At the PBEsol level, a neutral Ga vacancy defect (VGa) (next to 1 In and 3 Te) in a sheet of In2GaTeSe2 (36-atom cell, from the pure elements) shows a formation energy of 1.99 eV.
At the BEEF-vdW level, a neutral Zn vacancy (next to 4 Au, 4 Ca and 3 Zn) in Ca3Au4Zn7 (P-1) (28-atom cell, from the pure elements) (remark: doubtful: it includes the strain energy of another functional's geometry) shows a formation energy of 0.40 eV.
At the HSE03 level, a (001) film of SrPd4Bi2 (about 11 Å thick (on the ordered crystal's own axes)) shows a calculated band gap of 0.00 eV.
According to HSE06, a neutral Nb vacancy defect (VNb) (site 2 of 4) in Nb4WCr3N4 (P4mm, #99) (48-atom cell) has a density of states within about 0.4 eV of the Fermi level of 0.296 states/eV per atom.
According to PBEsol, CsGeSbBr6 (P312, #149) has a lattice constant a of 7.166 Å, a lattice constant c of 8.091 Å, a density of 3.723 g/cm³, a mean distance to the nearest neighbour of 2.880 Å and a shortest distance between two atoms of 2.791 Å.
According to r²SCAN, Ba replacing Mg (BaMg) in Mg2C3 (Pnnm, #58) (1 in 12) has a lattice constant a of 5.336 Å, a lattice constant b of 6.445 Å, a lattice constant c of 3.862 Å, a mean distance from the doped site to its 5 nearest neighbours of 2.707 Å and a change in volume per atom of 6.432 %.
According to PBEsol, CaPdZnGa(11-20) surface (R3m, #160) (8.7 Å film) has a work function of 3.88 eV.
At the r²SCAN level, a neutral Cu vacancy in Ba2CuN2 (I4/mmm) (25-atom cell) shows a density of states within about 0.4 eV of the Fermi level of 0.768 states/eV per atom.
According to r²SCAN, CdIrAl2 (Cmcm) has a volume of 17.4 Å³ per atom.
At the LDA level, a neutral Ir interstitial (Ir_{i}) in Sc6IrO12 (R-3, #148) (38-atom cell, from the pure elements) (remark: doubtful: it includes the strain energy of another functional's geometry) shows a formation energy of 1.23 eV.
According to SG4, Y2Pd2Cu3(100) surface (C2/m, #12) (4.4 Å film) has a density of states within about 0.2 eV of the Fermi level of 0.458 states/eV per atom.
According to r2SCAN+D3(BJ), P replacing S (PS) (site 3 of 3) in ordered InSbS1.5Te1.5 (R3m, #160) (1 in 12) has a substitution energy of 1.90 eV.
According to HSEsol, the (110) surface of YZn2Ge2 (Cmcm) (7.8 Å film) has a calculated band gap of 0.00 eV.
According to r2SCAN+D3(BJ)-ATM, a neutral Y vacancy (13-fold site) in a sheet of Y2OBr2 (20-atom cell) (remark: doubtful) has a work function of 4.23 eV.
According to PBEsol, neutral Ga on the In site (GaIn) (site 1 of 2) in ScInGaN3 (C2, #5) (48-atom cell) has a calculated widest gap near the Fermi level of 1.947 eV and a calculated gap between filled and empty levels of 1.947 eV.
At the r²SCAN level, TiNbAl6 (C2/m) shows a lattice constant a of 9.398 Å, a lattice constant b of 3.822 Å and a lattice constant c of 7.649 Å.